Formula & Space group & System & Theory & Remark & Result \\
\hline
Na2TlInS4 & No. 10 & Se_S (next to 2 In, 3 Na and 1 Tl), 1 out of 16 & vdW-DF-cx & doubtful: it includes the strain energy of another functional's geometry & substitution energy 0.37 eV \\
V3W2Al (110) & No. 123 & 8.8 Å thick & HISS & doubtful: it includes the strain energy of another functional's geometry & surface formation energy 3.02 J m⁻² \\